Simulation summary

We ran GGA-PBEsol on the band of the O-H stretch of weakly hydrogen-bonded OH bonded to Si (2 modes per cell) at the reacting site before the step O-HfCl3* + HCOOH → O-HfCl2(O2CH)* + HCl (earlier: HfCl4 binds at O-H and loses Cl as HCl) on low-cristobalite SiO₂(101) (single-silanol coverage: 4.9 nm⁻²) (1.6 nm² surface cell) (remark: not checked against measurements; rough, from few k-points) and found that its IR intensity per cell summed over both in-plane directions is 640 km/mol.